Calculated properties

compound	space group	theory	average volume per atom [Å^3/atom]
Au8CaPd4	I4/mmm	r²SCAN	18